First-principles data

1. an O vacancy holding two H in amorphous Ga-Zn oxide (Ga:Zn = 1:5), mean over sites: HSE06 + transition-state theory with r²SCAN prefactors (remark: a learned potential made the glass; not checked against measurements) log10(k/s⁻¹) of the lowest-barrier metal-to-metal H hop at 100 °C, q = 0 3.1, log10(k/s⁻¹) of the lowest-barrier metal-to-metal H hop at 250 °C, q = 0 6.0, log10(k/s⁻¹) of the lowest-barrier metal-to-metal H hop at 400 °C, q = 0 7.6
2. Ru(0001), with a full layer of H in fcc hollows, Cl atom (bonded to P; one of 3 alike) of intact adsorbed PCl3, coverage 0.99 per nm²: RPBE ΔSCF on r²SCAN+rVV10 geometries (remark: its lab check passed, but had no case like this) binding energy of the Cl 2p3/2 photoemission line (zero at the Fermi level, calibrated using one measured line) 199.31 eV
3. reaction Ru(chd)(CO)3(g) + Al(C2H5)3(g) → RuAl(s) + chd(g) + 3 C2H4(g) + 3 CO(g) + 3/2 H2(g), chd: 1,3-cyclohexadiene: ωB97M-V with measured sublimation enthalpies and rev-vdW-DF2's formation energy of the solid (remark: this method missed its lab check) reaction enthalpy at 298 K 2.56 eV
4. (2×1)-reconstructed Ge(100) surface with one Ge–SH and one Ge–H per dimer, all Ge–SH on the same side of the row, F atom (in F5W; bonded to W; F-W 1.89 Å) of the adsorbed product of the step S-H* + WF6 → S-WF5* + HF, coverage 0.78 × 10¹⁴ cm⁻²: r²SCAN ΔSCF on r²SCAN+rVV10 geometries (remark: its lab check passed, but had no case like this; the product may have lower forms; less sure, as electrons probably drifted into a level that the hole pulls down) BE(F 1s) relative to E_vac of the surface prior to adsorption (single-line experimental calibration) 689.38 eV
5. NH₃-assisted hydrolysis of the Si–O bond in the SiO₂ cluster model Si(OH)F₂-OSi(OH)₃ in aqueous solution, 3 additional explicit H₂O, etchant at 1 mol L⁻¹, associative reaction path: PBE0-D3(BJ)/SMD//B3LYP-D4 (remark: this method missed its lab check; the change with temperature is unreliable) log10 of the per-bond transition state theory rate in s⁻¹ at 80 °C in 1 M etchant 5.1
6. MgO, tin atom occupying a magnesium lattice site, spin-polarized, total moment 0 μB at charge state +2 and 1 μB at charge state +1: DD-r²SCAN + one-dimensional multiphonon theory with HSE06 coupling (remark: one charge is never the lowest (negative U); from an extrapolated curve; near or past the s-wave limit, so it only shows fast capture; such values missed their lab check badly, and real capture can be far faster) direct nonradiative multiphonon electron capture cross section at T = 300 K, initial charge state +2 2.4e-13 cm²
7. entrance-channel complex of the gas-phase WH₃Br₂ + BH₃ → WH₄Br + BH₂Br exchange reaction, doublet state: ωB97M-V//ωB97X-D3(BJ) (remark: not checked against measurements; strong spin-orbit coupling is left out) H_rel (298 K, separated reactants as zero) -152.6 kJ/mol
8. shorted metal-ferroelectric-metal structure of Pca2_1 Hf₀.₅Zr₀.₅O₂(111) with Ru(0001) as top and bottom electrodes, thickness 6 cation planes, ordered alloy, hcp Ru electrodes strained onto the film, abrupt single-domain, P with respect to cubic fluorite, top interface with its first electrode layer replaced by Pt, P directed away from the top: TASK on r²SCAN+rVV10 geometries (remark: not checked against measurements) shift in the top-interface electron SBH from the unmodified interface's 0.60 eV
9. product complex for the gas-phase protonolysis reaction SiF(OCH₃)₃ + CH₃OH → Si(OCH₃)₄ + HF, spin singlet: r²SCAN-D4//ωB97X-D3(BJ) (remark: not checked against measurements) H_rel (298 K, separated reactants as zero) -0.3 kJ/mol
10. gaseous ClOF, name: fluorooxochlorine: binary-encounter-Bethe (BEB) theory on G0W0 levels//ωB97X-D3(BJ) (remark: not checked against measurements) kiz (Maxwellian, Te = 2 eV) 5.8e-17 m³/s, kiz (Maxwellian, Te = 3 eV) 5.8e-16 m³/s, kiz (Maxwellian, Te = 5 eV) 4.7e-15 m³/s, kiz (Maxwellian, Te = 10 eV) 3e-14 m³/s
11. SiO₂(101) (α-cristobalite, OSiMe3: 2.4 nm⁻², OH: 2.4 nm⁻²), C atom (in C5H5F3O2; bonded to 3 F and C) of reacted trifluoroacetylacetone (enol) (turned into C6H8F3O2 (with CH3 from the slab, on Si)), coverage 0.61 × 10¹⁴ cm⁻²: PBEsol ΔSCF on r²SCAN+rVV10 geometries (remark: its lab check passed, but had no case like this; one of several forms of this termination; other products may be lower) BE(C 1s) relative to E_vac of the surface prior to adsorption (single-line experimental calibration) 296.49 eV
12. amorphous oxide of In and Ga in the atomic ratio 1:5, O atom (bonded to 1 In and 2 Ga; 3.91 Å from the defect) at an O vacancy (charge 0; the missing O was bonded to 1 In and 2 Ga; nearest metals Ga at 1.5 Å, In at 1.8 Å, Ga at 2.3 Å, Ga at 3.2 Å and Ga at 3.4 Å): r²SCAN (remark: such values missed their lab check; a learned potential made the glass) NQCC C_Q for ¹⁷O 5.84 MHz, electric-field-gradient (EFG) asymmetry η 0.37
13. InGaZnO₄ quenched into the amorphous state at 3 K ps⁻¹, Zn atom (bonded to 4 O at 1.92 to 2.16 Å), pristine, quenched model 6: LAK on r²SCAN geometries (remark: such values missed their lab check; a learned potential made the glass) ⁶⁷Zn NQCC (C_Q) -27.4 MHz
14. monolayer HfSe2 on a polar monolayer of α-In2Se3-type Al2Se3, 1×1 on 1×1 cells, the polar layer strained to fit, the polar layer's dipole away from HfSe2, which lies on its sixfold side: HSE06-D3(BJ) on r²SCAN+rVV10 geometries (remark: not checked against measurements) ΔV (vacuum above minus vacuum below) -1.979 V
15. Ga₂O₃ (amorphous), Ga atom (bonded to 5 O at 1.86 to 2.05 Å), pristine, quenched model 7: r²SCAN with semicore states (remark: such values missed their lab check; a learned potential made the glass) C_Q (e²qQ/h) of ⁷¹Ga -14.8 MHz
16. AlAs, complex formed by a carbon atom occupying an arsenic lattice site and an oxygen atom occupying an arsenic lattice site, charge 0, Cs symmetry, local vibrational mode: the 3rd highest of 12 found about its light atoms, mainly a stretch of Al-C: r²SCAN (remark: further local modes may be missing) fraction of the mode's kinetic energy localized on the defect's C atom 0.81, fraction of the mode's kinetic energy on one Al atom 2.05 Å from the defect C atom 0.11, fraction of the mode's kinetic energy on one Al atom 1.95 Å from the defect C atom 0.03, fraction of the mode's kinetic energy on an Al atom 2.04 Å from the defect's C (larger fraction of 2 such atoms) 0.02, fractional contribution to the mode's kinetic energy from the smaller contributor of 2 aluminum atoms 2.04 Å from the defect's carbon 0.02, angle of the mode eigenvector to a ⟨111⟩ axis at the defect's carbon atom 6 deg
17. heavily silicon-doped BP (F-43m, 1.3×10²¹ dopant atoms/cm³ on 3.12% of the phosphorus sites), periodic charge-neutral doping, pristine r2SCAN lattice constants, SOC not included: HSE06 on r²SCAN geometries (remark: this method missed its lab check) hole conductivity effective mass 0.424 m_0, bare free-carrier plasmon energy 2.09 eV
18. non-crystalline In–Ga–Zn oxide with [In]:[Ga]:[Zn] = 2:1:3, O atom (neighbours Ga at 1.89 Å (which has 4 O), Zn at 2.07 Å (5 O), Zn at 2.09 Å (4 O), In at 2.20 Å (6 O)), pristine, quenched model 5: r²SCAN (remark: not checked against measurements; a learned potential made the glass) initial-state O 1s core-level shift (CLS) from the mean O binding energy in the defect-free film -0.09 eV
19. Mo(110) (clean), band of the antisymmetric deformation of CH3 bonded to In and Mo (the lower in wavenumber of 2 such; one mode per cell) at the reacting site after the step InMe3 → InMe2* + Me*, cell area 1.1 nm²: r²SCAN+rVV10 (remark: such values missed their lab check in r2SCAN+rVV10; the product may have lower forms) harmonic vibrational frequency 1290 cm⁻¹, harmonic frequency with H replaced by D 933 cm⁻¹
20. AlN, complex formed by a boron atom occupying an aluminum lattice site and a carbon atom occupying a nitrogen lattice site, charge 0, spin 1/2, about C1 symmetry, nucleus: N with 4 Al at 1.87 to 1.90 Å, 3.04 Å from the atom with the most spin: DD-PBE0 on HSE06 geometries isotropic part of the nitrogen-14 hyperfine tensor 6.55 MHz, dipolar hyperfine coupling T of ¹⁴N (A∥ = A_iso + 2T) 2.79 MHz, e²Qq/h (¹⁴N) 0.36 MHz, local spin population from Voronoi analysis 0.050 electrons
21. bare Rh(111), C atom (bonded to H, 2 C and Ru; one of 4 alike) of intact adsorbed Ru(EtCp)2, coverage 1.01 per nm²: RPBE ΔSCF on r²SCAN+rVV10 geometries (remark: not checked against measurements; partly dissociated, with a bond stretched by over 18%) core-level C 1s binding-energy shift (relative to C bonded to H, 2 C and Ru in gaseous Ru(EtCp)2, a mean over 4 such atoms, after adding the adsorbate-free surface's work function) -0.14 eV
22. pre-reactive complex for the protonolysis reaction Ta(NH₂)₃F₂ + NH₃ → Ta(NH₂)₄F + HF in the gas phase, spin singlet: PBE0-D3(BJ)//ωB97X-D3(BJ) (remark: not checked against measurements) H_rel (298 K, separated reactants as zero) -60.2 kJ/mol
23. gas-phase bond fission of SF₅Br yielding SF₅ + Br: CCSD(T)//ωB97X-D3(BJ) (remark: not checked against measurements) bond dissociation energy (BDE) at 0 K 1.91 eV
24. pristine CoSi₂(111) terminated by a complete Si–Co–Si triple layer, I atom (bonded to Ti) of intact adsorbed TiI4, coverage 0.91 × 10¹⁴ cm⁻²: r²SCAN ΔSCF on r²SCAN+rVV10 geometries (remark: not checked against measurements; partly dissociated, with a bond stretched by over 18%; at best metastable, as a reacted form is lower) core-level I 3d5/2 binding-energy shift (relative to I bonded to Ti in gaseous titanium tetraiodide, after adding the adsorbate-free surface's work function) -1.82 eV, initial-state part of the I 3d5/2 shift (relative to I bonded to Ti in gaseous titanium tetraiodide, after adding the adsorbate-free surface's work function) 0.00 eV, final-state (screening) part of the I 3d5/2 shift (relative to I bonded to Ti in gaseous titanium tetraiodide, after adding the adsorbate-free surface's work function) -1.82 eV